First-principles data

1. TiGeTe₆ [C2/m, No. 12], free holes: r2SCAN + spin-orbit coupling (remark: The undoped crystal's own electrons and holes change the coefficient by 10 μV/K or more up to 10¹⁹ per cm³ at 600 K and up to 10²⁰ at 900 K, and the second set's often at heavier doping and lower temperature too. Those values, of which some even have their sign reversed, hang on the gap, and on giving electrons and holes the same relaxation time. r2SCAN usually makes a gap too narrow. HSE06 gives these bands a gap of 0.48 eV) Seebeck coefficient at 900 K (doping 1e+18 per cm³) -8 μV/K